First-principles data

[HISS] CuAu-I ordered InGaAs2 (space group P-4m2), Va_Ga defect, μ_tot(q = -2) = 1 μB, μ_tot(q = -3) = 0 μB (remark: such values missed their lab check): full width at half maximum of the emission band at 0 K for hole capture at charge -3 = 0.08 eV
[HISS] β-Si3N4 (space group P63/m), Nb_Si defect, μ_tot(q = -1) = 2 μB, μ_tot(q = -2) = 1 μB (remark: such values missed their lab check): full width at half maximum of the emission band at 0 K for hole capture at charge -2 = 0.65 eV
[DFT-HSE06] 4H-SiC, Au_Si defect, Si_h site, net magnetic moment 1 μB when the charge is -2 and 0 μB when it is -3 (remark: such values missed their lab check): full width at half maximum of the emission band at 0 K for hole capture at charge -3 = 0.34 eV
[DD-r²SCAN] monoclinic HfO2 (space group P21/c), Re on Hf's site, net spin 2 μB at charge -1 and 3 μB at charge -2 (remark: a lower electronic state was found; one charge is never the lowest (negative U); the spin is unsure; one vibration describes it poorly; the host also self-traps holes; such values missed their lab check): full width at half maximum of the emission band at 0 K for hole capture at charge -2 = 0.42 eV
[DD-r²SCAN] InGaZnO4 (space group P2/m), Sn on In's site next to a vacancy of O, with its cations ordered, on the In site with 6 O neighbours at a mean 2.19 Å and the O site with 3 In + 1 Zn neighbours at a mean 2.12 Å, net spin 1 μB at charge +2 and 0 μB at charge +1 (remark: one charge is never the lowest (negative U); the pair isn't bound at some charges; such values missed their lab check): emission FWHM at 0 K for electron capture in charge state +2 = 0.40 eV, full width at half maximum of the emission band at 0 K for hole capture at charge +1 = 0.46 eV
[HISS] wurtzite GaN (space group P63mc), Li on Ga's site next to interstitial H, net spin 2 μB at charge +1 and 1 μB at charge 0 (remark: such values missed their lab check): emission FWHM at 0 K for electron capture in charge state +1 = 0.47 eV
[DFT-HSE06] zinc blende GaAs (space group F-43m), Ti_Ga defect, μ_tot(q = +1) = 0 μB, μ_tot(q = 0) = 1 μB (remark: such values missed their lab check): emission FWHM at 0 K for electron capture in charge state +1 = 0.13 eV
[DFT-HSE06] HfZrO4 (space group Pc), Mn_Hf defect, μ_tot(q = -1) = 4 μB, μ_tot(q = -2) = 5 μB (remark: the host also self-traps holes; such values missed their lab check): full width at half maximum of the emission band at 0 K for hole capture at charge -2 = 0.55 eV
[DD-r²SCAN] c-In2O3, Ni_In defect, 6-fold O-coordinated In site, mean distance 2.18 Å, total magnetic moment 1 μB for q = 0 and 2 μB for q = -1 (remark: the host also self-traps holes; such values missed their lab check): full width at half maximum of the emission band at 0 K for hole capture at charge -1 = 0.39 eV
[DFT-r2SCAN] low quartz (SiO2), Se_O defect, overall spin moment 1 μB when the defect charge is -1, 0 μB when it is -2, metastable arrangement when it is -1 (remark: one charge is never the lowest (negative U); such values missed their lab check): emission FWHM at 0 K for electron capture in charge state -1 = 0.55 eV, full width at half maximum of the emission band at 0 K for hole capture at charge -2 = 0.52 eV
[DFT-r2SCAN] beta-Ga2O3 (space group C2/m), As on O's site, on the O site with 3 Ga neighbours at a mean 1.87 Å, net spin 0 μB at charge +1 and 1 μB at charge 0, in a metastable form at charge 0 (remark: one charge is never the lowest (negative U); the host also self-traps holes; such values missed their lab check): full width at half maximum of the emission band at 0 K for hole capture at charge 0 = 0.50 eV
[DFT-r2SCAN] α-Al2O3, Ru_Al defect, μ_tot(q = +1) = 2 μB, μ_tot(q = 0) = 1 μB (remark: such values missed their lab check): emission FWHM at 0 K for electron capture in charge state +1 = 0.71 eV, full width at half maximum of the emission band at 0 K for hole capture at charge 0 = 0.68 eV